| formula | space group | system | theory | result |
|---|---|---|---|---|
| Fe5Ni6Rh | #65 | - | r²SCAN | cell volume per atom 11 Å³ per atom |
| Pb3S8Sn4 | #12 | - | r2SCAN+rVV10 | number of 3p electrons per sulfur atom in filled states 4.6; mean energy of the filled sulfur 3p states measured from the Fermi level -3.50 eV |
| Ti2GaAl | P4/mmm | - | r²SCAN | formation energy per atom -0.5 eV per atom |
| Ba4RhRe2O12 | R3m | - | r²SCAN | number of 5p electrons per barium atom in filled states 5.9; mean energy of the filled barium 5p states measured from the Fermi level -13.13 eV; number of 4d electrons per rhodium atom in filled states 7.2; mean energy of the filled rhodium 4d states measured from the Fermi level -3.91 eV; number of 5d electrons per rhenium atom in filled states 3.9; mean energy of the filled rhenium 5d states measured from the Fermi level -7.07 eV |
| V6CrAl2 | P-3m1 | - | r²SCAN | 3d-projected local density of states at the Fermi level per eV per vanadium atom 0.93; 3d-projected local density of states at the Fermi level per eV per chromium atom 0.62; 3p-projected local density of states at the Fermi level per eV per aluminum atom 0.25 |
| As2BaIrNi | #119 | - | r²SCAN | mean net atomic charge of Ba from Bader analysis 1.28 e; mean net atomic charge of Ni from Bader analysis 0.19 e; mean net atomic charge of Ir from Bader analysis -0.56 e; mean net atomic charge of As from Bader analysis -0.46 e |
| GaPdY | #187 | - | r²SCAN | mean net atomic charge of Y from Bader analysis 1.74 e; mean net atomic charge of Pd from Bader analysis -1.27 e; mean net atomic charge of Ga from Bader analysis -0.47 e |
| Cl8KPu3 | #221 | - | r2SCAN+rVV10 | Fermi-level density of states g(E_F) in the presence of SOC 1.08 per eV per atom |
| LaRu3Ta2 | #123 | - | r²SCAN | EFG tensor eigenvalue V_zz for La -26.6 ×10²¹ V/m²; η_Q(La) 0.00; modulus of the lanthanum nuclear quadrupole coupling e²Qq/h 132 MHz; highest NQR transition frequency for La 28.3 MHz; EFG tensor eigenvalue V_zz for Ta 7.36 ×10²¹ V/m²; η_Q(Ta) 0.00 |
| As3Ba2U | #12 | - | r2SCAN+rVV10 | number of 5p electrons per barium atom in filled states 6.0; mean energy of the filled barium 5p states measured from the valence band edge -12.73 eV; number of 6d electrons per uranium atom in filled states 2.7; number of 5f electrons per uranium atom in filled states 2.8; mean energy of the filled uranium 5f states measured from the valence band edge -0.47 eV; number of 4s electrons per arsenic atom in filled states 1.6 |
| La2ScRh3As4 | P-4m2 | - | r²SCAN | modulus of the scandium nuclear quadrupole coupling e²Qq/h 7.67 MHz; highest NQR transition frequency for Sc 1.64 MHz |
| GeSb4Sn5 | #139 | 119Sn Mössbauer spectroscopy | r2SCAN+rVV10 | average isomer shift relative to CaSnO3 or SnO2 2.48 mm/s |